C<sub>2</sub>Hf<sub>2</sub>N<sub>3</sub>Zr<sub>3</sub> (Immm) / PET-OMAD-S (machine-learned potential) / Hill shear modulus 154.3 GPa / E<sub>VRH</sub> 379.0 GPa / Poisson's ratio (Voigt–Reuss–Hill average) 0.228 / polycrystalline longitudinal elastic wave velocity v<sub>l</sub> 6.736 km/s / transverse elastic wave velocity in the polycrystal 3.998 km/s / Debye temperature from elastic constants 576.0 K